First-principles data

hexagonal CuNdSi (space group P63/mmc, hexagonal) was studied in WC, where its magnetic moment equals 1.1 Bohr magnetons per atom.